Formula & Space group & System & Theory & Remark & Result \\
\hline
adsorbate-free Si(100) with buckled Si-Si dimers in a p(2×2) arrangement & - & surface Si atom (bonded to 3 Si, and to Hf of the adsorbate; 0.3 Å below the adsorbate-free surface's top heavy atom) beside the adsorbed product of the step HfCp(NMe2)3 → Hf(C5H5)(NMe2)2* + NMe2*, surface coverage 0.85 nm⁻² & r2SCAN+rVV10 & the product may have lower forms & d$_{min}$(Si–Si) 2.34 Å; longest Si–Si bond 2.39 Å; silicon–hafnium bond distance to the adsorbate 2.64 Å \\
pair of neutral Ca and Ge atoms in vacuum & - & lowest electronic state found, relative to the separated-atom limit & scalar-relativistic ωB97M-V & not checked against measurements & interatomic potential energy U(r) at r = 1.8 Å 4.586 eV; interatomic potential energy U(r) at r = 2 Å 2.235 eV; interatomic potential energy U(r) at r = 2.2 Å 0.551 eV; interatomic potential energy U(r) at r = 2.4 Å -0.540 eV \\
the reaction AlHI2* → AlI2* + H* on Al/Ni-terminated NiAl(110) & - & - & rev-vdW-DF2 & this method missed its lab check & forward barrier E$_{a}$,fwd, referenced to the adsorbed reactant 0.07 eV; transition-state energy referenced to the vapour-phase reactant -2.11 eV \\
Si at the Σ11 (113)[1-10] symmetric tilt grain boundary in fcc Ir & - & one solute atom per 0.86 nm² & DFT (r2SCAN) & only its sign was checked against measurements & change in Griffith work of interfacial separation per solute atom (Rice-Wang, negative if embrittling), solute kept at the site where cleavage finds it -0.83 eV; ΔW$_{sep}$ (solute at its as-cleaved surface site) -0.15 J/m^2 \\
wurtzite GaN & P63mc & Ga on N's site, net spin 1 μB at charge +3 and 2 μB at charge +2, in a metastable form at charge +2 & HSE06 + one-dimensional multiphonon theory & one charge is never the lowest (negative U); one vibration describes it poorly; from an extrapolated curve; other routes probably dominate; depends on where the coupling is taken; such values missed their lab check badly, and real capture can be far faster & electron trapping cross-section at 300 K, direct multiphonon mechanism, trap charge +3 before capture 7.3e-20 cm²; electron trapping cross-section at 150 K, direct multiphonon mechanism, trap charge +3 before capture 4.7e-20 cm²; electron trapping cross-section at 450 K, direct multiphonon mechanism, trap charge +3 before capture 1.3e-19 cm²; electron capture coefficient C$_{n}$ at 300 K by direct multiphonon capture, initial charge state +3 1.9e-12 cm³/s; activation energy of the electron capture cross-section near 300 K, charge state +3 0.03 eV \\
amorphous In-Ga-Zn oxide (In:Ga:Zn = 4:2:3) & - & O atom (bonded to 1 In, 1 Ga and 1 Zn; 3.48 Å from the defect) at an O vacancy holding one H (charge -1; as H on metal; the missing O was bonded to 2 In and 1 Ga; nearest metals In at 1.9 Å, In at 2.1 Å, Ga at 2.9 Å, In at 3.1 Å and Ga at 3.2 Å) & HSE06 on r2SCAN geometries & such values missed their lab check; a learned potential made the glass; it may ionize in a larger cell; metals trap two of the electrons, and in HSE06 such forms are almost never as stable as charge +1; includes a lasting rearrangement of the glass & ¹⁷O quadrupole coupling constant (C_Q) 4.38 MHz \\
HfO$_{2}$:Fe (Pca2₁, 6.25% cation-site substitution, 1.56% of O sites vacant for charge balance) & - & zero stress, one Hf$_{30}$Fe$_{2}$O$_{63}$ SQS supercell, coherent switching path through the t-phase & DFT (r2SCAN) & not checked against measurements; the tetragonal structure is distorted & polarization reversal barrier 60.1 meV per formula unit; relative energy of the reversed state (initial state = 0, dopants not redistributed) 6.8 meV per formula unit; spontaneous polarization P$_{s}$ (half the switched charge along c) 47.8 μC/cm² \\
the gas-phase reaction ZrCp2Cl2 + HF → ZrCpFCl2 + CpH & - & - & ωB97M(2)//PBE0-D3(BJ) & not checked against measurements & enthalpy change of the reaction at 298 K -6.2 kJ/mol \\
Si₃≡C• defect near the nitrided SiO$_{2}$/4H-SiC interface on the (0001) and (000-1) faces & - & 1.0 Å into the 4H-SiC from interface 2, the C face, (000-1), of 4H-SiC against nitrided SiO2 & HISS & one site in one model; the same calculation in HSE06 failed its lab check & ε(0/-1) − E$_{VBM}$, 4H-SiC 2.13 eV \\
W (110), bare & - & reaction MoO2Cl2 → MoO2Cl* + Cl* at a full inhibitor layer of trimethoxy(propyl)silane (bound by Si(nPr)(OMe)3 → SiC5H13O2* + CH2O* + ½ H2; 2.0 per nm²), less one molecule per cell,, 1.48 nm² supercell, gas pressure 10 Pa & transition-state theory on rev-vdW-DF2//r2SCAN+rVV10 & not checked against measurements; a higher saddle may lie on the way; from a constrained structure, not a true saddle; the reference layer relaxed to a lower form; with estimated vibrations & common logarithm of the rate coefficient for the reverse process (per second) at 400 °C 10.2; log10 of the reaction probability at 400 °C 0.0 \\
an adlayer of atomic Cl on N-terminated ε-TaN(10-11) & - & 1.12 nm² cell & optB88-vdW//rev-vdW-DF2 & not checked against measurements & mean reaction energy per adsorbate for forming the adlayer from Cl$_{2}$(g), at 0.9 nm⁻² -3.41 eV; mean reaction energy per adsorbate for forming the adlayer from Cl$_{2}$(g), at 3.6 nm⁻² -3.41 eV; mean reaction energy per adsorbate for forming the adlayer from Cl$_{2}$(g), at 5.4 nm⁻² -3.06 eV; mean reaction energy per adsorbate for forming the adlayer from Cl$_{2}$(g), at 7.1 nm⁻² -2.85 eV; mean reaction energy per adsorbate for forming the adlayer from Cl$_{2}$(g), at 8.0 nm⁻² -2.66 eV; mean reaction energy per adsorbate for forming the adlayer from Cl$_{2}$(g), at 8.9 nm⁻² -2.51 eV \\
Al$_{0.25}$Ga$_{0.75}$N(0001) with an overlayer of Al$_{2}$O$_{3}$ & - & O atom (bonded to 3 Al at 1.75 to 1.83 Å; 2.4 Å from the defect's centre; 1.3 Å into the amorphous Al2O3 from the interface at the N face (000-1) of Al0.25Ga0.75N) at an O vacancy (charge 0; 2.9 Å into the amorphous Al2O3 from the interface at the N face (000-1) of Al0.25Ga0.75N) in a stack & hybrid DFT (HSE06) & one small model of the interface; the glass has partly ordered & IAO atomic charge of oxygen in the electronic ground state -0.90 e \\
InGaZnO$_{4}$ (amorphous, low density, 5.53 g/cm³) & - & O atom (bonded to 2 In and 1 Ga; 2.78 Å from the defect) at an O vacancy holding one H (charge -1; as H on metal; the missing O was bonded to 3 In and 1 Ga; nearest metals Zn at 1.4 Å, In at 1.8 Å, In at 2.3 Å, Ga at 3.0 Å and Ga at 3.5 Å) & LAK on r2SCAN geometries & such values missed their lab check; a learned potential made the glass; metals trap two of the electrons, and in HSE06 such forms are almost never as stable as charge +1; includes a lasting rearrangement of the glass; the sign means little, as η is near 1 & ¹⁷O quadrupole coupling constant (C_Q) -4.31 MHz \\
the gas-phase dissociative ionization e⁻ + ZrCl2(OiPr) → ZrCl(OiPr)⁺ + Cl + 2 e⁻ & - & - & PBE0-D3(BJ)//ωB97X-D3(BJ) & not checked against measurements & thermochemical threshold at 0 K 11.61 eV \\
reaction Ti(N(CH3)2)(NH3)(Cp)* → Ti(NH3)(Cp)* + N(CH3)2* on N/Ti-terminated TiN(100) & - & - & harmonic transition-state theory on rev-vdW-DF2 & this method missed its lab check on barriers; a lower path, on which other bonds change too, may exist & decadic logarithm of the forward rate coefficient in s⁻¹ at 200 °C -1.5; decadic logarithm of the forward rate coefficient in s⁻¹ at 300 °C 1.0; decadic logarithm of the forward rate coefficient in s⁻¹ at 400 °C 2.8; log10 of the site-normalized backward rate constant in s⁻¹ at unit coverages, 300 °C 7.2 \\
IrSi & Pnma, orthorhombic & self-supporting film (orientation (100), thickness 1.11 nm), 12 atomic layers, Si termination top and bottom, bulk-truncated d$_{12}$(Si–Ir) = 1.00 Å & RPBE on rescaled r2SCAN geometries & this method missed its lab check on elements' work functions & electron work function 4.81 eV \\
unsupported (101) nanosheet comprising 10 cationic layers of t-HfO$_{2}$ (P42/nmc) & - & bare slab, Miller indices for a 3.6 × 3.6 × 5.2 Å cell & r2SCAN+rVV10 & not checked against measurements & average Bader charge per cation in cation layer 1 from each surface, both sides averaged 2.66 e; average Bader charge per cation in cation layer 2 from each surface, both sides averaged 2.68 e; average Bader charge per cation in cation layer 3 from each surface, both sides averaged 2.68 e; average Bader charge per cation in cation layer 4 from each surface, both sides averaged 2.68 e; average Bader charge per cation in cation layer 5 from each surface, both sides averaged 2.68 e \\
gaseous AlCl2 & - & name: aluminium dichloride & PBE0-D3(BJ)//ωB97X-D3(BJ) & not checked against measurements & IE_v 8.90 eV; vertical first electron affinity 1.73 eV; adiabatic electron affinity (EA_a) 2.22 eV; anion vertical electron detachment energy (VEDE) 2.73 eV \\
amorphous In-Ga-Zn oxide (In:Ga:Zn = 2:1:1) & - & In atom (bonded to 6 O at 2.16 to 2.29 Å), defect-free, quenched sample 2 & r2SCAN with semicore states & such values missed their lab check, which had only other elements; a learned potential made the glass & quadrupole coupling constant C_Q of ¹¹⁵In 150 MHz \\
WSi$_{2}$ & I4/mmm, tetragonal & sodium on the silicon site, element-rich limits at μ$_{i}$ = μ$_{i}$(pure element) or where a vacancy formation energy reaches zero, other compounds neglected & DFT (r2SCAN) & not checked against measurements; may not be converged with the cell's size & solution energy of Na under W-rich conditions, relative to bulk Na 2.85 eV; solution energy of Na under Si-rich conditions, relative to bulk Na 3.31 eV \\
ScF3(100) at its fivefold site & - & ligand transfer F* + Si(CH3)4 → CH3* + SiF(CH3)3, which hands CH3 to a top Sc atom (originally bonded to 5 F), 1.62 nm² cell & RPBE//r2SCAN+rVV10 & not checked against measurements; the product has a lower form & reaction energy from the separated reactants to the separated products 1.67 eV; energy to desorb the gaseous product 0.43 eV \\
clean (10$\bar{1}$0) surface of ruthenium in comparison with amorphous SiO$_{2}$ bearing 4.1 OH per square nanometer & - & initial uptake of HfCl4 with no inhibitor, P$_{prec}$ = 10 Pa & transition-state theory on r2SCAN+rVV10 (no better than guessing on published processes) & this method missed its lab check on sticking probabilities; first steps on ideal surfaces, not a film's selectivity; one patch of a glass that a learned potential made; the slab has a lower form; this approach missed its lab check on selectivity; uptake on Ru(10-10) may be too high & log10(R_Ru(10$\bar{1}$0)/R_SiO$_{2}$) for uptake at 150 °C 0.0; log10(R_Ru(10$\bar{1}$0)/R_SiO$_{2}$) for uptake at 250 °C 0.0; log10(R_Ru(10$\bar{1}$0)/R_SiO$_{2}$) for uptake at 350 °C 0.0 \\
beta-Si$_{3}$N$_{4}$ & - & zinc on the silicon site, total magnetization (μB): 1 for q = +1, 2 for q = 0 & DD-r2SCAN & the spin is unsure & total mass-weighted distortion ΔQ (+1/0) 3.95 amu^½ Å; maximum atomic displacement between charge states +1 and 0 0.72 Å \\
reaction AlH(Me-amd)* → AlH* + Me-amd* on Al-terminated θ-CuAl2(001) & - & Me-amd: N,N'-dimethylacetamidinate & rev-vdW-DF2 & this method puts whole depositions too far uphill & reaction energy with each species adsorbed separately 0.01 eV \\